First-principles data

compound & space group & method & volume [Å³ per atom] \\
\hline
Ag3ScAl2O6 & C2/m & PBEsol+D3(BJ) & 11 \\
IrLiCs$_{2}$Br$_{6}$ & P$\bar{3}$m1 & PET-OMAD-S (machine-learned potential) & 31 \\
In$_{3}$Mg$_{4}$ & P6$_{3}$/m & PBEsol & 23 \\
NbTaY$_{6}$O$_{14}$ & C2 & PBEsol & 13 \\